First-principles data

According to r²SCAN+rVV10, orthorhombic Ba2YInSe5 in Cmc2_1 has a rms displacement along one axis at 298 K (Ba) of 0.108 Å, a rms displacement along one axis at 298 K (Y) of 0.098 Å, a rms displacement along one axis at 298 K (In) of 0.116 Å and a rms displacement along one axis at 298 K (Se) of 0.106 Å. At the r²SCAN+U level, rhombohedral ScGaCr2O6 in R3 shows a rms displacement along one axis at 298 K (Sc) of 0.061 Å, a rms displacement along one axis at 298 K (Ga) of 0.059 Å, a rms displacement along one axis at 298 K (Cr) of 0.053 Å and a rms displacement along one axis at 298 K (O) of 0.066 Å.